Simulation summary

When EuAgSeF [P4/nmm] is calculated with r2SCAN meta-GGA, the ρλ along the worst axis is 453 ×10⁻¹⁶ Ω m² and the charge-current spin polarization P<sub>j</sub> is 15 %.
We ran r2SCAN meta-GGA on WRhPdPt [P4mm] and found that its ρλ along the worst axis is 15.1 ×10⁻¹⁶ Ω m².
We ran r2SCAN meta-GGA on Hf<sub>4</sub>Ru<sub>3</sub>Pd [Pmmm] and found that its ρλ along the worst axis is 12.9 ×10⁻¹⁶ Ω m².
We ran r2SCAN meta-GGA on La<sub>2</sub>AgZn<sub>3</sub>In<sub>4</sub> [P-4m2] and found that its ρλ along the worst axis is 23.1 ×10⁻¹⁶ Ω m².
We ran r2SCAN meta-GGA on Sc<sub>3</sub>Zr<sub>13</sub> [Amm2] and found that its ρλ along the worst axis is 13.2 ×10⁻¹⁶ Ω m².
We ran r2SCAN meta-GGA on Mg<sub>2</sub>Pd<sub>3</sub>Al<sub>2</sub> [R-3m] and found that its ρλ along the worst axis is 16.7 ×10⁻¹⁶ Ω m².
We ran r2SCAN meta-GGA on Ti<sub>2</sub>Rh<sub>5</sub>Au [Pbam] and found that its ρλ along the worst axis is 15.1 ×10⁻¹⁶ Ω m².
When Ba<sub>2</sub>Ag<sub>3</sub>Ga<sub>4</sub>Sn [P-4m2] is calculated with r2SCAN meta-GGA, the ρλ along the worst axis is 37.6 ×10⁻¹⁶ Ω m².